tetragonal Zr₄TiZn₅ [P4/mmm, tetragonal], (110) slab, 4.6 Å thick film; r²SCAN+D3(BJ)-ATM; calculated band gap E_g: 0.00 eV